First-principles data

Formula & Symmetry & System & Functional & Remark & Result \\
\hline
Si & - & substitutional platinum atom complexed with the hydrogen interstitial, charge 0, spin 1/2, about Cs symmetry, nucleus: Pt with 1 H at 1.62 Å and 4 Si at 2.37 to 2.38 Å, part of the defect and with the most spin & DD-PBE0 on HSE06 geometries & transition-metal guests' couplings missed their lab check; the orbital term is left out, and may be large & axial ¹⁹⁵Pt hyperfine coupling b (A∥ = a + 2b) 237 MHz \\
dissociative electron capture by gaseous VO(OH) to give V(OH) + O⁻ & - & - & PBE0-D3(BJ)//ωB97X-D3(BJ) & not checked against measurements & thermochemical threshold energy at 0 K 4.77 eV \\
amorphous Si$_3$N$_4$, surface groups: 4.3 NH$_2$/nm² + 4.3 NH/nm² & - & reaction N-H* + Mo(NtBu)2(NMe2)2 → N-Mo(NtBu)2(NMe2)* + HNMe2 (Mo(NtBu)2(NMe2)2 = bis(tert-butylimido)bis(dimethylamido)molybdenum) at a full inhibitor layer of acetylacetone (enol) (bound by Hacac + NH2* → C5H7O2* + NH3; 3.4 per nm²), lateral cell area: 1.16 nm² & optB88-vdW//r2SCAN+rVV10 & not checked against measurements; crowded by its periodic images; from a constrained structure, not a true saddle; its edge-sharing tetrahedra may be unusually reactive; one patch of a glass that a learned potential made; the slab has a lower form & activation barrier (from the adsorbed state) 7.56 eV \\
Al5W & P6322 & Al vacancy, site of multiplicity 2 and symmetry 3.2, lowest such form found & r2SCAN + dilute-defect thermodynamics with r2SCAN vibrations & this method missed its lab check on diffusion in compounds & log10 of the equilibrium concentration per lattice site at 400 °C (stoichiometric crystal) -12.4; log10 of the equilibrium concentration per lattice site at 400 °C (0.2 at.% excess Al) -13.7; log10 of the equilibrium concentration per lattice site at 400 °C (0.2 at.% excess W) -10.8 \\
the gas-phase dissociation AuMe(PF3) → AuMe + PF3 & - & - & r2SCAN-D4//ωB97X-D3(BJ) & not checked against measurements & bond dissociation energy at 0 K 1.61 eV \\
aqueous conversion of [In(CH3N5)(OH)(H2O)4]²⁺ (octahedral, singlet, ligand bound by 1 ring N, protonated at ring N) to [In(CH3N5)(OH)(H2O)5]²⁺ (pentagonal bipyramidal, singlet, ligand bound by 1 ring N, protonated at ring N) & - & balanced by liquid water; ligand, in any protonation state: 5-aminotetrazolate & ωB97M-V/SMD//B3LYP-D4 with no outer waters & not checked against measurements & standard Gibbs energy change at 25 °C 21.8 kJ/mol \\
3C-SiC & #216 & magnesium-for-silicon substitution & DD-RSH-CAM & - & highest stable charge 1 e; lowest stable charge -2 e \\
α-cristobalite SiO$_2$(101) with an initial single-silanol density of 4.9 nm⁻², following HCl adsorption at 4.9 nm⁻² & - & lateral cell area of 1.63 nm² & r2SCAN+rVV10 & - & number of broken back bonds in the cell 0.0 \\
hydroxyl-terminated α-Al$_2$O$_3$(0001) (15.3 μ-OH/nm²) & - & band of the C-C stretch of CH bonded to two C (the higher in wavenumber of 2 such; one mode per cell) at the reacting site after the step O-H* + Hf(MeCp)2Me(OMe) → O-Hf(MeCp)2(OMe)* + CH4, lateral cell size 1.4 nm² & rev-vdW-DF2 & not checked against measurements; the product may have lower forms & infrared intensity (per cell, field normal to the surface) 0.0 km/mol \\
Be + Kr system (two neutral atoms in free space) & - & lowest state found, positive when the dipole vector (− to +) points toward Kr & scalar-relativistic r2SCAN & - & dipole moment (0.8 Å apart) 4.17 D; dipole moment (0.9 Å apart) 5.23 D; dipole moment (1 Å apart) 5.75 D; dipole moment (1.1 Å apart) 6.02 D; dipole moment (1.2 Å apart) 6.20 D; dipole moment (1.3 Å apart) 6.32 D \\
the gas-phase reaction Sr(NEt2)2 → Sr(NHEt)(NEt2) + C2H4 & - & - & r2SCAN-D4//PBE0-D3(BJ) & not checked against measurements & reaction enthalpy at 298 K 90.5 kJ/mol \\
amorphous gallium zinc oxide with an atomic Ga:Zn ratio of 1:2 & - & O atom (bonded to 1 Ga and 2 Zn; 2.70 Å from the defect) at interstitial H (charge -1; as a hydroxyl; nearest metals Zn at 2.4 Å, Ga at 2.5 Å, Zn at 2.5 Å, Zn at 2.5 Å and Ga at 3.0 Å) & HSE06 on r2SCAN geometries & such values missed their lab check; a learned potential made the glass; metals trap two of the electrons, and in HSE06 such forms are almost never as stable as charge +1 & quadrupole coupling C_Q of ¹⁷O 5.67 MHz \\